Interstitial Cu at the threading screw (c-type) dislocation in GaN (P63mc) (Burgers vector [0001], line along [0001], lowest core structure found, one defect per 10.4 Å of line) was studied in HSE06 on r²SCAN geometries (remark: the same calculation in r2SCAN missed its lab check in Si), where its defect–dislocation interaction energy, attraction counted as positive, Fermi energy 1.36 eV above the valence band edge equals 3.18 eV and its defect–dislocation interaction energy, attraction counted as positive, Fermi energy 3.07 eV above the valence band edge equals 4.96 eV.
Interstitial W at the perfect 60° dislocation in Si (Fd-3m) (Burgers vector 1/2⟨110⟩, line along ⟨110⟩, glide plane (111), core structure: glide set, with a 5/7 ring and its core atoms paired along the line, one defect per 15.4 Å of line) was studied in r2SCAN (remark: this method missed its lab check), where its binding energy to the dislocation in charge state +1 (positive = attractive) equals 0.61 eV.
Ni_i at the P-terminated core of the 30° Shockley partial in InP (F-43m) (Burgers vector 1/6⟨112⟩, line along ⟨110⟩, glide plane (111), core structure: glide set, with its core atoms paired along the line, one defect per 16.7 Å of line) was studied in r2SCAN (remark: this method missed its lab check in Si; includes the potential of a charged line, which depends on the cell), where its dislocation binding energy with the Fermi level at the middle of the band gap, positive if attractive, defect charge +1 in the bulk and -1 at the dislocation core equals 0.66 eV.
Si replacing P at a full screw dislocation in GaP (F-43m) (Burgers vector 1/2⟨110⟩, line along ⟨110⟩, core structure: glide set, reconstructed with a double period, one defect per 15.4 Å of line) was studied in dielectric-dependent r²SCAN hybrid on r²SCAN geometries (remark: the same calculation in r2SCAN missed its lab check in Si), where its binding energy to the dislocation in charge state -1 (positive = attractive) equals 0.76 eV.
Within HSE06 on r²SCAN geometries, substitutional Si on the As site at the Ga core of the vacancy Frank partial in GaAs (F-43m) (Burgers vector 1/3⟨111⟩, line along ⟨110⟩, fault plane (111), lowest core structure found, one defect per 16.0 Å of line) (remark: the same calculation in r2SCAN missed its lab check in Si; includes the potential of a charged line, which depends on the cell) is found to have a defect–dislocation interaction energy, attraction counted as positive, Fermi energy 0.1 eV above the valence band edge of 0.47 eV and a defect–dislocation interaction energy, attraction counted as positive, Fermi energy 1.22 eV above the valence band edge of 0.27 eV.
Within HSE06 on r²SCAN geometries, Pb on Ge's site at the perfect screw dislocation in Ge (Fd-3m) (Burgers vector 1/2⟨110⟩, line along ⟨110⟩, core structure: glide set, reconstructed with a double period, one defect per 16.1 Å of line) (remark: the same calculation in r2SCAN missed its lab check in Si; the clean core has a lower form, which was corrected for; an electronic state is unsure) is found to have a defect–dislocation interaction energy, attraction counted as positive, Fermi energy 0.17 eV above the valence band edge of 0.32 eV and a defect–dislocation interaction energy, attraction counted as positive, Fermi energy 0.42 eV above the valence band edge of 0.32 eV.
Mg on Pt's site at the 1/2⟨110⟩ 60° dislocation in Pt (Fm-3m) (Burgers vector 1/2⟨110⟩, line along ⟨110⟩, glide plane (111), one defect per 8.3 Å of line) was studied in r²SCAN on PBEsol geometries (remark: this method missed its lab check in other metals), where its dislocation binding energy E_b (E_b > 0 means attraction) equals 0.02 eV.
Ca_Al at an (a+c)-type threading mixed dislocation in AlN (P6₃mc) (Burgers vector 1/3⟨11-23⟩, line along [0001], glide plane (1-100), lowest core structure found, one defect per 10.0 Å of line) was studied in r2SCAN (remark: this method missed its lab check in Si; may not be converged with the cell's size), where its binding energy to the dislocation in charge state -1 (positive = attractive) equals 2.92 eV, its binding energy to the dislocation in charge state +1 (positive = attractive) equals 4.50 eV and its binding energy to the dislocation in charge state 0 (positive = attractive) equals 3.71 eV.
Within r2SCAN, substitutional Sc on the Si site at a pure-edge threading dislocation (b = a) in SiC (P6₃mc) (4H polytype, Burgers vector 1/3⟨11-20⟩, line along [0001], glide plane (1-100), lowest core structure found, one defect per 10.1 Å of line) (remark: this method missed its lab check in Si; may not be converged with the cell's size; a better reconstructed core would probably bind less) is found to have a binding energy to the dislocation in charge state -1 (positive = attractive) of 4.04 eV and a binding energy to the dislocation in charge state 0 (positive = attractive) of 4.58 eV.
Mg_Nb at the 1/2⟨111⟩ screw dislocation in Nb (Im-3m) (Burgers vector 1/2⟨111⟩, line along ⟨111⟩, one defect per 8.5 Å of line) was studied in RPBE on PBEsol geometries (remark: the same calculation in r2SCAN missed its lab check in other metals), where its dislocation binding energy E_b (E_b > 0 means attraction) equals 0.03 eV.
As-site C at the 90° B-core Shockley partial in BAs (F-43m) (Burgers vector 1/6⟨112⟩, line along ⟨110⟩, glide plane (111), core structure: glide set, with the double-period reconstruction, one defect per 13.5 Å of line) was studied in HSE06 on r²SCAN geometries (remark: the same calculation in r2SCAN missed its lab check in Si; includes the potential of a charged line, which depends on the cell), where its binding energy to the dislocation in charge state -1 (positive = attractive) equals 0.40 eV.
The Au monovacancy at a 1/2⟨110⟩ dislocation whose line makes an angle of 60° with its Burgers vector in Au (Fm-3m) (Burgers vector 1/2⟨110⟩, line along ⟨110⟩, glide plane (111), one defect per 8.7 Å of line) was studied in r²SCAN on PBEsol geometries (remark: this method missed its lab check in other metals), where its dislocation binding energy E_b (E_b > 0 means attraction) equals 0.04 eV.
Ru_Ta at a ⟨100⟩-type edge dislocation in Ta (Im-3m) (Burgers vector ⟨100⟩, line along ⟨011⟩, glide plane (011), one defect per 9.3 Å of line) was studied in r²SCAN on PBEsol geometries (remark: this method missed its lab check), where its dislocation binding energy E_b (E_b > 0 means attraction) equals 0.73 eV.
Zn_i at the Sb-terminated core of the 30° Shockley partial in AlSb (F-43m) (Burgers vector 1/6⟨112⟩, line along ⟨110⟩, glide plane (111), core structure: glide set, with its core atoms paired along the line, one defect per 17.5 Å of line) was studied in HSE06 on r²SCAN geometries (remark: the same calculation in r2SCAN missed its lab check in Si), where its defect–dislocation interaction energy, attraction counted as positive, Fermi energy 0.14 eV above the valence band edge equals 0.74 eV and its defect–dislocation interaction energy, attraction counted as positive, Fermi energy 1.01 eV above the valence band edge equals 1.44 eV.
Within PBEsol, substitutional Re (W site) at the 1/2⟨111⟩ dislocation of edge character in W (Im-3m) (Burgers vector 1/2⟨111⟩, line along ⟨112⟩, glide plane (110), one defect per 7.7 Å of line) (remark: the same calculation in r2SCAN missed its lab check) is found to have a dislocation binding energy E_b (E_b > 0 means attraction) of 0.53 eV.